First-principles data

[ωB97M-V//r2SCAN+rVV10] bare AlN(10-10), reaction Hf(NMe2)4 → Hf(NMe2)3* + NMe2* (dissociative adsorption), 0.93 nm² cell (remark: r2SCAN+rVV10 missed its lab check on barriers; a barrierless path may exist; a higher saddle may lie on the way; a lower path may exist; crowded by its periodic images; the saddle covers only a later part of the step; the saddle covers only part of the step): reverse barrier height Eb,rev = 0.18 eV
[ωB97M-V//r2SCAN+rVV10 with a CCSD(T) cluster correction] OH-terminated α-cristobalite SiO2(101) (4.9 single silanols/nm²), etch step (*NH)(*O)2SiF + HF(g) + NH3(g) → (*O)2SiF2···*NH2 + NH3(g) (HF adding across the Si-N back bond, with NH3 as the proton's relay; NH in place of one of the site's O neighbours), surface unit cell of 1.63 nm² (remark: r2SCAN+rVV10 missed its lab check on barriers; a higher saddle may lie on the way; the saddle covers only a later part of the step; the saddle covers only part of the step): reverse barrier from the adsorbed products = 0.29 eV
[r2SCAN+rVV10] H-terminated Si(111) (one H per surface Si atom), etch step (*Si)SiI3 + HI(g) → *SiH + SiI4(g) (HI breaking the last Si-Si back bond; once the site has reacted with 2 HI), 1.15 nm² supercell (remark: this method missed its lab check on barriers; a lower path may exist; may include the relief of strain in an etched pit; other bonds change too): reverse barrier from the adsorbed products = 2.40 eV
[RPBE//r2SCAN+rVV10] Ge(110) with one F on each top Ge atom, etch step (*Ge)GeF3 + H(g) → *Ge• + GeHF3(g) (H• breaking the last Ge-Ge back bond; once the site has reacted with 2 F2), surface unit cell of 1.36 nm² (remark: r2SCAN+rVV10 missed its lab check on barriers; a barrierless path may exist; other bonds change too; semilocal DFT tends to lower or remove radicals' barriers): reverse barrier from the adsorbed products = 3.44 eV, overall activation energy with desorption included, taken as the largest climb from any state to a later one = 0.52 eV
[ωB97M-V//r2SCAN+rVV10] β-Si3N4(0001) surface with 6.0 NH2 and 6.0 NH groups per nm², etch step (*N)SiF3 + HF(g) + HF(g) → *NH + HF(g) + SiF4(g) (HF breaking the last Si-N back bond, with a second HF as the proton's relay; once the site has reacted with 2 HF; the site also has a dative bond), surface unit cell of 1.50 nm² (remark: r2SCAN+rVV10 missed its lab check on barriers; a higher saddle may lie on the way; a lower path may exist; the reference surface relaxed to a lower form; the saddle covers only a later part of the step; the saddle covers only part of the step): reverse barrier from the adsorbed products = 2.45 eV
[r2SCAN+rVV10] NH2/H-terminated GaN(10-10) (one NH2 per surface Ga, one H per surface N), etch step *Ga + *NH2 + HCl(g) + H2O(g) → *Ga-Cl + H2O(g) + NH3(g) (HCl turning NH2 into NH3, with H2O as the proton's relay), 0.99 nm² supercell (remark: not checked against measurements; a higher saddle may lie on the way; a lower path may exist; the saddle covers only a later part of the step; the saddle covers only part of the step): reverse barrier from the adsorbed products = 0.98 eV